formula & symmetry & theory & result \\
\hline
Ag₂BeGeSe₄ & I-4, #82 & HSE06 & calculated minimum vertical gap between the valence and conduction bands 1.69 eV; calculated band gap in the presence of spin-orbit coupling 1.64 eV \\
Hf₂Ta₂Rh & I4/mmm, #139 & r2SCAN & surface energy γ of the lowest-energy face in its most stable termination 1.72 J m⁻²; WF of the most easily formed facet in its most stable termination 3.48 eV \\